Computed values

Calculations on Al6Ga11Ni18Zn in P-62m, #189 with DFT (r2SCAN) yield an average volume per atom of 13.8 Å3/atom.

With DFT (r2SCAN), we obtain for a neutral O vacancy (V_O) in AlKO4Te in Cmc21, #36 (O-rich limit) a defect formation energy of 2.76 eV.

Calculations on the (10-12) surface of YPtSbO6 in P-31c with DFT (r2SCAN) (remark: on (10−12), O next to Pt, H to O) yield a final-state energy EFS for H2O dissociation onto adjacent sites, with this calculation's XC functional of -2.17 eV.

With r2SCAN+rVV10, we obtain for the (0001) surface of Cs2Au in P63/mmc an E_vac − EF of 2.33 eV.

Calculations on Co2O3 in C2/c with r2SCAN+U+rVV10 yield a largest atomic magnetic moment of 2.71 μB, a magnetization of 0.00 T and a lowest energy among non-FM spin configurations, referenced to FM of -328 meV per magnetic atom.

With r2SCAN+rVV10, we obtain for B2C4CsN in Amm2, #38 a total magnetic moment per atom of 0.00 μ_B/atom.

With the study of adsorption in the RPA (on RPBE's orbitals and structures), we obtain for the InRhSn (100) surface in Fmmm, #69 (sites: 2) a RPA energy of atop CO relative to its most stable non-atop site of -0.22 eV.

With r2SCAN+rVV10, we obtain for ScSbS3 in P21/m a total magnetic moment per atom of 0.00 μ_B/atom.